Relaxed structures from a DFT study of interstitial O near the interface of SiO2 on Si3N4

They can include metastable forms and reference structures, such as a clean host or a free molecule. Learned potentials proposed many of the starting structures, and made any amorphous part.

A periodic cell (H11N81O76Si97, charge -2), relaxed in r2SCAN:
265
Lattice="11.3 0 0 0 11.3 0 0.0291 0.0511 25.4063" pbc="T T T"
O 6.225 10.121 0.144
N 1.746 6.511 0.332
Si 6.888 8.632 0.257
Si 3.225 9.745 0.319
Si 9.755 3.084 0.353
N 10.684 7.96 0.43
O 10.399 10.718 0.402
O 8.657 6.334 0.484
O 5.008 5.928 0.768
N 4.16 8.365 0.847
N 1.665 9.312 0.853
Si 1.066 2.06 1.076
O 11.205 3.189 1.111
Si 6.149 4.814 1.066
N 3.777 11.17 1.084
Si 3.442 3.813 1.307
Si 5.527 10.963 1.288
N 8.456 2.95 1.421
Si 9.897 6.738 1.421
N 6.284 1.096 1.562
O 2.542 2.49 1.619
N 5.064 3.54 1.702
Si 1.476 6.158 1.945
N 6.623 7.98 1.853
N 11.125 5.631 2.016
Si 10.447 11.133 2.01
Si 7.861 1.468 2.143
N 0.505 0.966 2.256
N 2.656 4.957 2.308
Si 5.042 8.46 2.385
N 8.944 0.313 2.491
N 7.103 5.252 2.466
Si 1.308 9.218 2.558
Si 5.547 2.186 2.683
Si 8.028 3.843 2.826
N 5.205 10.1 2.809
N 11.024 9.76 2.881
Si 3.758 11.061 2.871
Si 7.391 6.912 2.956
N 9.123 7.166 2.986
N 1.516 7.565 3.07
H 10.307 9.071 3.076
N 7.056 2.539 3.437
Si 10.951 4.663 3.429
H 3.547 7.048 3.491
N 2.382 10.227 3.497
N 4.297 1.304 3.614
N 4.404 7.531 3.706
H 9.689 1.213 3.818
N 0.861 3.49 3.782
N 9.483 3.906 3.755
Si 2.367 4.282 3.846
Si 0.631 1.764 3.855
N 10.415 1.395 4.548
Si 9.649 6.731 4.584
N 6.815 7.35 4.612
N 2.432 5.708 4.735
N 11.167 6.036 4.669
Si 1.34 6.947 4.71
N 1.926 1.183 4.909
N 3.422 3.55 4.992
Si 3.509 1.885 5.075
Si 1.873 10.753 5.072
H 7.419 2.46 5.189
N 8.466 5.548 5.217
Si 5.232 7.217 5.164
Si 9.055 3.988 5.45
N 0.328 10.407 5.697
Si 10.283 0.33 5.8
N 9.248 7.787 5.907
N 8.044 2.718 5.976
Si 3.301 4.999 5.957
Si 7.774 6.837 5.959
N 4.854 5.681 6.054
N 1.848 7.719 6.222
N 3.061 10.166 6.23
H 10.937 4.891 6.327
N 8.923 10.694 6.308
H 5.553 10.697 6.411
N 10.24 4.218 6.632
N 5.054 8.292 6.573
N 4.164 1.552 6.682
Si 3.342 8.546 6.793
Si 9.281 9.095 6.924
Si 4.275 11.149 6.95
N 10.742 0.854 7.343
N 2.266 5.176 7.382
N 6.986 6.569 7.445
Si 0.365 10.64 7.387
Si 5.781 5.283 7.454
Si 7.464 2.503 7.551
N 6.056 3.556 7.682
Si 1.821 6.804 7.736
N 7.679 9.184 7.786
Si 7.977 10.912 7.759
N 6.793 0.88 7.937
Si 6.312 8.154 7.862
N 10.757 9.302 7.989
Si 4.67 2.553 8.082
N 1.637 0.203 8.175
Si 10.264 3.785 8.236
N 0.597 3.149 8.325
N 3.154 7.702 8.335
Si 0.537 1.487 8.433
N 8.922 2.726 8.531
Si 1.962 4.07 8.64
N 4.222 10.846 8.693
N 3.269 3.094 8.897
N 4.883 5.546 8.874
N 0.589 6.961 8.965
Si 5.662 0.375 9.238
N 8.868 11.184 9.212
Si 0.245 8.613 9.318
Si 4.28 7.026 9.447
Si 2.611 10.962 9.444
N 5.598 8.158 9.484
Si 9.403 1.478 9.611
N 10.228 4.856 9.587
H 5.257 4.99 9.634
N 5.098 1.86 9.722
N 1.709 9.546 9.898
N 11.088 1.262 10
H 9.345 4.9 10.073
N 1.709 4.831 10.185
Si 0.247 5.741 10.208
N 6.455 10.661 10.327
Si 3.574 2.298 10.422
N 2.426 0.989 10.695
Si 8.043 11.189 10.692
N 10.911 8.691 10.918
Si 5.855 9.146 10.852
N 8.439 1.586 11.021
N 3.857 6.499 11.051
H 8.798 7.06 11.064
Si 0.664 0.854 11.386
Si 2.927 5.023 11.364
Si 1.184 9.21 11.488
N 3.691 3.484 11.719
Si 9.981 7.546 11.786
N 11.164 6.248 11.855
O 7.025 8.732 11.946
N 4.455 9.183 11.932
N 8.7 10.742 12.246
Si 3.766 7.637 12.332
N 0.96 10.672 12.307
N 2.038 8.008 12.431
Si 9.091 1.151 12.517
N 10.787 1.578 12.619
O 2.232 5.407 12.802
O 5.66 4.739 12.922
Si 1.15 6.606 12.95
Si 7.431 9.927 13.014
N 6.085 11.056 13.062
Si 4.574 3.539 13.24
N 9.627 8.168 13.346
Si 4.6 10.245 13.333
H 10.187 8.996 13.53
O 5.458 2.247 13.587
O 3.261 11.14 13.573
O 8.075 1.595 13.736
N 4.677 7.037 13.759
Si 1.697 10.739 13.835
Si 6.037 5.956 13.922
O 7.485 6.748 13.922
Si 6.525 1.13 13.986
Si 0.156 1.886 14.13
O 1.329 2.989 14.082
O 0.829 6.87 14.533
Si 8.432 7.948 14.549
O 3.67 3.742 14.619
O 0.873 0.529 14.667
O 1.536 9.41 14.711
N 7.568 9.437 14.668
N 4.839 9.522 14.905
O 10.375 2.342 15.217
O 6.215 5.139 15.326
Si 4.528 7.89 15.255
Si 2.3 3.254 15.368
O 6.372 0.516 15.499
Si 1.54 7.997 15.479
Si 6.269 10.171 15.643
O 3.059 7.584 15.835
O 9.136 7.78 15.993
O 2.446 1.85 16.227
O 1.528 4.338 16.344
O 5.638 7.362 16.344
O 10.495 5.739 16.748
Si 6.351 5.934 16.728
Si 10.284 2.048 16.802
O 0.847 8.206 16.912
O 8.746 1.659 17.022
O 0.084 0.956 17.243
Si 9.337 6.758 17.233
O 6.103 9.906 17.239
Si 0.263 4.676 17.346
O 7.851 6.081 17.328
Si 1.695 0.883 17.363
O 1.972 10.56 17.48
O 10.672 3.364 17.632
O 5.519 5.079 17.773
Si 1.266 9.222 18.129
Si 7.992 1.737 18.447
O 4.707 2.761 18.43
O 6.822 0.679 18.551
O 7.314 3.202 18.635
Si 5.82 10.747 18.607
O 2.264 1.567 18.719
O 9.757 7.425 18.66
O 4.371 0.142 18.804
Si 5.838 3.87 18.793
O 0.748 5.224 18.764
O 11.143 9.639 18.783
Si 3.818 1.627 19.177
O 2.206 8.398 19.188
O 9.13 1.251 19.471
Si 10.024 8.761 19.578
O 8.572 9.442 19.731
O 6.057 9.818 19.905
O 5.769 4.576 20.227
O 3.923 6.541 20.278
Si 0.777 5.018 20.38
Si 2.59 7.462 20.496
O 1.893 3.866 20.599
O 3.873 2.079 20.722
Si 7.399 9.772 20.826
O 1.353 6.467 20.881
O 10.644 4.572 21.01
Si 9.055 0.895 21.057
O 10.616 8.68 21.095
Si 4.9 5.566 21.176
O 7.74 11.27 21.384
Si 3.073 3.249 21.519
O 10.331 11.307 21.471
O 9.008 2.356 21.677
O 2.946 8.445 21.736
O 3.995 4.495 22.008
O 7.245 8.687 21.993
O 5.898 6.436 22.069
Si 10.896 9.942 22.13
Si 9.835 3.671 22.183
O 1.183 10.245 22.299
O 2.426 2.486 22.757
O 8.692 4.471 22.931
O 11.069 2.943 22.961
Si 6.88 7.396 22.953
Si 2.227 9.201 22.969
O 8.235 6.715 23.449
O 10.199 9.594 23.527
Si 1.208 3.053 23.649
O 1.424 4.717 23.684
O 1.268 8.17 23.775
O 3.659 6.579 24.011
O 3.245 9.833 24.064
Si 8.456 5.363 24.437
N 6.089 7.815 24.407
Si 2.505 5.547 24.576
H 9.747 1.938 24.908
O 1.271 1.977 24.872
O 9.796 4.532 24.984
O 7.007 4.728 25.055
Si 4.697 7.189 25.148
Si 9.938 9.393 25.12
O 3.29 4.26 25.172
O 8.402 9.065 25.281
Si 1.033 8.038 25.375

A periodic cell (H11N81O76Si97, charge -2), relaxed in r2SCAN:
265
Lattice="11.3 0 0 0 11.3 0 0.0291 0.0511 25.4063" pbc="T T T"
Si 9.746 3.225 0.046
O 6.169 9.942 0.189
O 9.478 5.223 0.339
N 1.703 6.46 0.299
Si 7.072 8.506 0.318
Si 3.208 9.717 0.303
O 10.544 10.732 0.329
O 8.205 7.049 0.442
N 10.617 7.906 0.35
O 11.291 3.353 0.662
N 1.635 9.268 0.812
O 4.951 5.957 0.858
N 4.116 8.343 0.866
Si 1.038 2.136 1.009
N 3.766 11.153 1.045
Si 6.044 4.829 1.196
Si 5.531 10.914 1.245
N 8.526 2.983 1.258
Si 9.855 6.632 1.34
Si 3.419 3.818 1.358
N 6.273 1.083 1.456
O 2.477 2.543 1.686
N 5.034 3.533 1.764
N 6.586 8.008 1.944
Si 10.45 11.178 1.922
Si 7.89 1.476 1.957
Si 1.495 6.183 1.951
N 11.179 5.664 2.078
N 0.401 1.114 2.198
N 2.681 5.001 2.33
N 8.921 0.293 2.356
Si 5.014 8.492 2.403
N 7.131 5.248 2.461
Si 1.29 9.23 2.522
Si 5.584 2.142 2.644
Si 8.097 3.825 2.713
N 11.018 9.812 2.826
N 5.18 10.133 2.812
Si 3.745 11.087 2.826
N 9.107 7.089 2.947
Si 7.364 6.914 2.992
H 10.284 9.141 3.021
N 1.521 7.599 3.076
N 7.132 2.515 3.297
N 2.349 10.276 3.442
Si 10.963 4.715 3.46
H 3.509 7.108 3.533
N 4.31 1.319 3.591
N 9.492 3.926 3.712
N 4.378 7.572 3.74
H 9.663 1.21 3.777
Si 0.597 1.807 3.822
N 0.849 3.523 3.78
Si 2.359 4.31 3.852
N 10.382 1.392 4.51
Si 9.631 6.73 4.571
N 6.801 7.331 4.64
N 2.412 5.731 4.749
N 11.157 6.066 4.709
Si 1.328 6.978 4.715
N 1.909 1.208 4.863
Si 3.5 1.903 5.042
N 3.411 3.57 4.991
Si 1.859 10.777 5.03
H 7.403 2.424 5.146
N 8.469 5.541 5.232
Si 5.215 7.236 5.182
Si 9.033 3.968 5.403
N 0.317 10.42 5.666
Si 10.266 0.337 5.774
N 8.01 2.705 5.933
N 9.223 7.801 5.884
Si 3.287 5.016 5.961
Si 7.77 6.823 5.973
N 4.837 5.699 6.068
N 1.839 7.743 6.229
N 3.05 10.182 6.193
H 10.916 4.86 6.28
N 8.909 10.702 6.295
H 5.543 10.714 6.382
N 10.239 4.161 6.577
N 5.047 8.312 6.588
N 4.146 1.566 6.66
Si 3.331 8.569 6.791
Si 9.267 9.103 6.907
Si 4.264 11.162 6.92
N 10.735 0.863 7.315
N 2.252 5.19 7.385
Si 0.358 10.648 7.356
Si 7.444 2.502 7.52
Si 5.768 5.29 7.46
N 6.979 6.572 7.46
N 6.043 3.561 7.67
Si 1.812 6.82 7.734
Si 7.966 10.918 7.748
N 7.673 9.191 7.785
N 6.777 0.882 7.92
Si 6.305 8.161 7.868
N 10.748 9.314 7.967
Si 4.653 2.56 8.065
N 1.624 0.209 8.156
Si 10.254 3.78 8.195
N 0.587 3.152 8.313
N 3.147 7.716 8.336
Si 0.523 1.49 8.416
N 8.905 2.727 8.497
Si 1.947 4.077 8.632
N 4.209 10.853 8.668
N 3.257 3.104 8.889
N 4.872 5.552 8.882
N 0.578 6.978 8.96
Si 5.647 0.38 9.221
N 8.853 11.197 9.203
Si 0.233 8.631 9.302
Si 4.27 7.035 9.447
Si 2.6 10.971 9.426
N 10.218 4.86 9.542
N 5.591 8.165 9.492
Si 9.387 1.493 9.594
H 5.249 5 9.643
N 5.082 1.864 9.707
H 9.305 5.004 9.948
N 1.697 9.559 9.887
N 11.073 1.27 9.986
N 1.689 4.835 10.178
Si 0.23 5.747 10.185
N 6.439 10.676 10.324
Si 3.56 2.303 10.411
N 2.413 0.994 10.68
Si 8.029 11.208 10.684
N 10.897 8.709 10.902
Si 5.847 9.159 10.854
N 8.427 1.606 11.007
H 8.786 7.077 11.036
N 3.841 6.505 11.051
Si 0.651 0.865 11.374
Si 2.908 5.027 11.356
Si 1.17 9.222 11.474
N 3.662 3.482 11.722
N 11.146 6.258 11.833
Si 9.969 7.559 11.762
O 7.023 8.753 11.946
N 4.452 9.189 11.942
N 8.69 10.768 12.241
Si 3.75 7.646 12.328
N 0.949 10.682 12.298
N 2.02 8.017 12.422
Si 9.076 1.178 12.506
N 10.779 1.595 12.616
O 2.211 5.411 12.793
O 5.616 4.74 12.924
Si 1.13 6.611 12.933
Si 7.432 9.944 13.015
N 6.081 11.067 13.07
Si 4.531 3.54 13.253
N 9.62 8.177 13.324
Si 4.602 10.248 13.345
H 10.173 9.01 13.505
O 5.418 2.251 13.617
O 3.256 11.132 13.575
O 8.047 1.63 13.715
N 4.665 7.051 13.758
Si 1.691 10.739 13.823
Si 6.023 5.965 13.901
O 7.471 6.758 13.884
Si 6.509 1.146 13.99
Si 0.123 1.879 14.145
O 1.239 3.041 14.182
O 0.818 6.866 14.522
Si 8.43 7.941 14.527
O 3.619 3.745 14.634
O 0.89 0.543 14.656
O 1.513 9.414 14.704
N 7.581 9.44 14.668
N 4.852 9.538 14.927
O 10.292 2.217 15.227
O 6.229 5.154 15.304
Si 4.525 7.905 15.254
Si 2.272 3.253 15.428
O 6.388 0.525 15.506
Si 1.528 7.996 15.464
Si 6.295 10.179 15.657
O 3.052 7.601 15.827
O 9.144 7.723 15.96
O 2.464 1.826 16.239
O 5.638 7.376 16.34
O 1.526 4.294 16.478
Si 6.348 5.945 16.707
Si 10.264 1.959 16.817
O 10.523 5.731 16.845
O 0.832 8.194 16.898
O 8.772 1.477 17.127
Si 9.33 6.748 17.24
O 0.12 0.935 17.268
O 7.839 6.077 17.336
O 6.19 9.921 17.265
Si 1.728 0.854 17.375
Si 0.224 4.607 17.449
O 1.996 10.528 17.486
O 10.574 3.317 17.604
O 5.481 5.078 17.715
Si 1.253 9.202 18.118
O 4.718 2.739 18.355
Si 7.998 1.739 18.517
O 7.311 3.208 18.522
O 6.849 0.669 18.711
O 2.304 1.53 18.733
Si 5.835 3.863 18.71
O 9.718 7.452 18.655
O 11.129 9.656 18.747
Si 5.87 10.718 18.652
O 4.407 0.102 18.775
O 0.631 5.028 18.936
Si 3.871 1.595 19.139
O 2.14 8.342 19.194
Si 10.026 8.781 19.563
O 9.088 1.448 19.655
O 8.594 9.491 19.759
O 6.085 9.79 19.964
O 5.809 4.581 20.145
O 3.902 6.503 20.18
Si 0.81 4.894 20.549
Si 2.572 7.407 20.485
O 4.005 2.063 20.671
O 1.943 3.751 20.736
O 1.385 6.376 20.936
Si 7.436 9.762 20.883
Si 4.919 5.574 21.072
O 10.658 8.662 21.057
Si 9.062 0.909 21.188
O 10.733 4.465 21.339
O 10.354 11.284 21.437
Si 3.237 3.195 21.544
O 7.76 11.254 21.477
O 2.968 8.379 21.719
O 5.875 6.5 21.949
O 9.084 2.303 21.994
O 4.096 4.503 21.961
O 7.354 8.626 22.024
Si 10.943 9.926 22.094
O 1.232 10.211 22.25
Si 10.21 3.371 22.488
O 0.22 2.494 22.811
O 2.848 2.41 22.872
Si 6.856 7.337 22.927
Si 2.246 9.149 22.947
O 8.135 6.366 23.329
O 10.25 9.562 23.48
Si 1.529 2.85 23.68
O 1.524 4.551 23.663
O 1.269 8.124 23.736
O 9.594 3.979 23.859
O 3.684 6.536 24.038
O 3.258 9.778 24.042
N 6.147 7.726 24.422
Si 2.52 5.495 24.579
O 1.523 1.8 24.908
H 9.812 1.88 24.93
Si 8.186 5.778 24.859
Si 9.961 9.439 25.081
O 3.325 4.234 25.212
O 6.922 4.802 25.172
Si 4.705 7.195 25.179
O 8.392 9.41 25.211
Si 0.994 7.992 25.335

A periodic cell (H11N81O76Si97), relaxed in r2SCAN:
265
Lattice="11.3 0 0 0 11.3 0 0.0291 0.0511 25.4063" pbc="T T T"
Si 0.978 8.14 0.025
O 6.272 10.163 0.113
Si 6.788 8.619 0.197
Si 3.205 9.798 0.311
O 10.417 10.606 0.318
O 9.036 5.888 0.364
N 10.659 7.941 0.432
N 1.882 6.793 0.491
Si 9.619 2.273 0.65
O 11.105 2.93 0.791
O 4.931 5.928 0.783
N 4.157 8.405 0.797
N 1.649 9.426 0.924
Si 1.163 2 0.986
Si 6.099 4.838 1.083
N 3.79 11.204 1.088
N 8.318 3.144 1.279
Si 3.47 3.874 1.265
Si 5.519 10.95 1.274
Si 10.012 6.655 1.403
N 6.276 1.077 1.613
O 2.529 2.593 1.608
N 5.07 3.552 1.728
N 9.264 0.919 1.835
N 6.6 7.982 1.803
Si 10.601 11.16 1.873
N 11.238 5.585 2.009
Si 7.779 1.647 2.072
Si 1.544 6.248 2.051
N 0.667 0.919 2.195
N 2.717 5.016 2.297
N 7.097 5.324 2.42
Si 5.011 8.446 2.359
Si 1.298 9.282 2.622
Si 5.518 2.203 2.716
Si 8.043 3.944 2.786
N 5.207 10.085 2.789
Si 7.383 6.964 2.938
N 9.14 7.136 2.893
N 10.965 9.829 2.874
Si 3.77 11.067 2.884
H 10.263 9.105 2.987
N 1.474 7.637 3.149
N 7.077 2.601 3.401
Si 10.995 4.66 3.443
H 3.628 6.908 3.483
N 2.399 10.251 3.53
N 4.311 1.308 3.628
N 0.89 3.463 3.715
N 9.502 3.892 3.717
N 4.397 7.525 3.688
Si 0.711 1.734 3.809
Si 2.397 4.279 3.815
H 9.717 1.857 4.065
N 10.476 1.319 4.453
Si 9.652 6.743 4.53
N 6.824 7.412 4.575
N 2.411 5.703 4.717
N 11.16 6.029 4.651
Si 1.336 6.96 4.764
N 1.955 1.19 4.909
N 3.446 3.562 4.968
Si 3.526 1.901 5.101
N 8.434 5.573 5.113
Si 1.903 10.764 5.116
H 7.416 2.484 5.201
Si 5.242 7.245 5.157
Si 9.038 4.039 5.444
N 0.337 10.432 5.674
Si 10.291 0.334 5.778
N 9.263 7.801 5.845
Si 3.308 5.015 5.946
Si 7.783 6.866 5.918
N 8.075 2.724 5.953
N 4.866 5.697 6.018
N 1.855 7.721 6.245
N 3.077 10.167 6.248
N 8.927 10.702 6.271
H 10.863 5.011 6.364
H 5.561 10.707 6.395
N 10.184 4.311 6.645
N 5.067 8.304 6.561
N 4.178 1.562 6.68
Si 3.358 8.548 6.817
Si 9.295 9.101 6.894
Si 4.294 11.156 6.962
N 10.741 0.869 7.316
N 2.288 5.181 7.368
Si 5.795 5.29 7.427
N 7.005 6.574 7.397
Si 0.36 10.653 7.382
Si 7.478 2.505 7.545
N 6.07 3.56 7.641
N 7.7 9.182 7.748
Si 7.991 10.917 7.749
Si 1.841 6.803 7.76
N 6.805 0.886 7.916
Si 6.334 8.155 7.858
N 10.762 9.299 7.953
Si 4.683 2.568 8.089
N 1.636 0.218 8.153
Si 10.26 3.808 8.238
N 0.595 3.17 8.27
N 3.18 7.699 8.342
Si 0.539 1.507 8.415
N 8.934 2.729 8.507
Si 1.967 4.073 8.63
N 4.229 10.859 8.691
N 3.273 3.096 8.889
N 4.913 5.55 8.853
N 0.589 6.959 8.95
Si 5.674 0.386 9.239
N 8.886 11.186 9.192
Si 0.241 8.615 9.303
Si 2.605 10.973 9.437
Si 4.311 7.021 9.454
N 5.628 8.156 9.472
Si 9.411 1.484 9.599
N 10.227 4.866 9.589
H 5.288 4.986 9.607
N 5.111 1.875 9.712
N 1.7 9.554 9.872
N 11.097 1.287 9.981
H 9.375 4.843 10.129
N 1.718 4.839 10.167
Si 0.253 5.744 10.209
N 6.474 10.661 10.303
Si 3.577 2.302 10.424
N 2.427 0.994 10.678
Si 8.061 11.191 10.681
Si 5.873 9.15 10.849
N 10.905 8.691 10.895
N 8.443 1.593 10.995
N 3.873 6.497 11.045
H 8.8 7.05 11.046
Si 0.658 0.868 11.384
Si 2.934 5.024 11.359
Si 1.179 9.216 11.47
N 3.673 3.476 11.723
N 11.171 6.253 11.844
Si 9.978 7.543 11.771
O 7.051 8.745 11.93
N 4.472 9.185 11.918
N 8.715 10.761 12.235
Si 3.769 7.646 12.325
N 0.953 10.679 12.285
N 2.038 8.015 12.409
Si 9.088 1.176 12.503
N 10.788 1.601 12.609
O 2.236 5.412 12.788
O 5.607 4.739 12.942
Si 1.155 6.611 12.943
Si 7.449 9.939 13.004
N 6.097 11.066 13.044
Si 4.531 3.534 13.27
N 9.628 8.159 13.329
Si 4.614 10.253 13.326
H 10.194 8.977 13.53
O 3.259 11.125 13.546
O 5.418 2.242 13.605
O 8.054 1.636 13.695
N 4.662 7.058 13.76
Si 1.695 10.738 13.816
Si 6.012 5.963 13.922
O 7.465 6.746 13.902
Si 6.519 1.146 13.973
Si 0.118 1.884 14.149
O 1.215 3.061 14.196
O 0.841 6.865 14.525
Si 8.428 7.933 14.529
O 0.895 0.547 14.641
O 3.61 3.727 14.64
N 7.59 9.438 14.649
O 1.506 9.415 14.7
N 4.86 9.552 14.908
O 10.272 2.2 15.224
O 6.187 5.159 15.334
Si 4.524 7.925 15.252
Si 2.257 3.257 15.438
O 6.405 0.526 15.486
Si 1.531 8.003 15.473
Si 6.311 10.182 15.629
O 3.057 7.629 15.843
O 9.132 7.741 15.97
O 2.422 1.822 16.243
O 5.644 7.407 16.334
O 1.532 4.317 16.486
Si 6.329 5.972 16.722
Si 10.244 1.966 16.818
O 10.498 5.736 16.828
O 0.815 8.183 16.902
O 8.743 1.529 17.154
Si 9.311 6.753 17.237
O 6.227 9.923 17.235
O 0.073 0.91 17.265
O 7.826 6.079 17.335
Si 1.68 0.837 17.368
Si 0.213 4.628 17.431
O 1.954 10.512 17.501
O 10.598 3.316 17.602
O 5.454 5.162 17.772
Si 1.205 9.192 18.128
O 4.662 2.769 18.234
Si 7.949 1.783 18.528
O 7.245 3.244 18.544
O 4.381 0.118 18.634
Si 5.846 10.738 18.586
O 6.818 0.691 18.713
O 2.265 1.52 18.721
Si 5.757 3.881 18.693
O 9.678 7.456 18.666
O 11.077 9.661 18.743
O 0.577 5.095 18.923
Si 3.852 1.604 19.026
O 2.054 8.317 19.238
Si 9.966 8.796 19.553
O 9.01 1.505 19.705
O 8.533 9.505 19.773
O 6.003 9.81 19.911
O 5.647 4.503 20.174
O 3.789 6.468 20.311
Si 0.76 4.874 20.516
Si 2.464 7.4 20.542
O 4.044 2.069 20.558
O 1.901 3.721 20.614
Si 7.333 9.778 20.846
O 1.298 6.343 21.011
Si 4.792 5.476 21.137
O 10.598 8.711 21.06
Si 8.916 0.956 21.224
O 10.699 4.396 21.316
Si 3.131 3.066 21.441
O 10.212 0.046 21.534
O 7.636 11.261 21.484
O 2.827 8.419 21.764
O 8.879 2.358 22.047
O 3.972 4.36 22.031
O 5.782 6.373 22.022
O 7.189 8.629 21.98
Si 10.815 9.962 22.107
O 1.094 10.297 22.324
O 2.57 2.029 22.547
Si 10.017 3.442 22.483
Si 6.756 7.333 22.884
O 11.187 2.456 23.014
Si 2.15 9.249 22.968
O 1.652 4.212 23.344
O 8.076 6.477 23.304
Si 1.404 2.579 23.503
O 10.075 9.52 23.469
O 9.33 4.288 23.695
O 1.196 8.268 23.837
O 3.618 6.456 23.957
O 3.189 9.878 24.061
Si 2.608 5.184 24.218
Si 8.342 5.345 24.447
N 6.007 7.764 24.367
H 9.43 1.796 24.714
O 1.557 1.706 24.856
O 6.908 4.792 25.029
O 3.456 4.118 25.078
O 1.34 5.787 25.06
Si 4.584 7.149 25.118
Si 9.867 9.298 25.052
O 8.356 8.853 25.248
